| Crystal | Space group | System | Functional | Remark | Ballistic conductance G_b [G₀] | Area-specific ballistic conductance G_bal/A [×10¹⁵ S/m²] | Area-normalized ballistic conductance relative to bulk | Conductivity relative to bulk at the same constant relaxation time |
|---|---|---|---|---|---|---|---|---|
| cubic ruthenium monoaluminide | Pm-3m, no. 221 | free-standing [100] nanowire (d = 1.17 nm), 24 atoms per unit cell, composition Al12Ru12, T = 300 K, transport along the wire axis | PBEsol + non-self-consistent spin-orbit coupling on rescaled r2SCAN geometries | not checked against measurements; functionals differ widely on its moments | 13.6 | 0.990 | 0.782 | 0.512 |